Calculated properties

compound  space group  system  functional  relative volume variation [%]
ScGaAlN3  I4mm, #107  under an applied pressure of 4 GPa  DFT (r2SCAN)  -1.678
CuAu-ordered Ga0.5Al0.5N  -  under an applied pressure of 6 GPa  DFT (r2SCAN)  -2.754
Li2BeSiTe4  I-4, #82  under an applied pressure of 4 GPa  DFT (r2SCAN)  -9.390
WTe3Se8  R-3m, #166  under an applied pressure of 2 GPa  r2SCAN+rVV10  -5.632
chalcopyrite copper indium sulfide  -  under an applied pressure of 4.5 GPa  DFT (r2SCAN)  -5.133
Mg2CdZnTe4  P-4m2, #115  under an applied pressure of 3 GPa  DFT (r2SCAN)  -6.207
ordered AlP0.5Sb0.5  R3m, #160  under an applied pressure of 3 GPa  DFT (r2SCAN)  -3.957
Ga2AlPAs2  P3m1, #156  under an applied pressure of 8 GPa  DFT-PBEsol  -8.328
Pb2CdS2Se  P-3m1, #164  under an applied pressure of 1 GPa  DFT (r2SCAN)  -1.536
Al4N3P  P3m1, #156  under an applied pressure of 9 GPa  DFT (r2SCAN)  -5.032
Hg3SSe2  P3m1, #156  under an applied pressure of 8 GPa  DFT (r2SCAN)  -10.97
PtSSe  P3m1, #156  under an applied pressure of 6 GPa  r2SCAN+D3(BJ)  -11.57
La3LuO6  P3m1, #156  under an applied pressure of 10 GPa  hybrid DFT (HSE06)  -6.808
Al2B3N5  I-4m2  at 8 GPa  DFT (r2SCAN)  -2.550
GaAl2N3  I4/mmm, #139  under an applied pressure of 20 GPa  DFT (r2SCAN)  -6.331
Ba3Lu2O7  I4/mmm, #139  under an applied pressure of 3 GPa  DFT (r2SCAN)  -2.698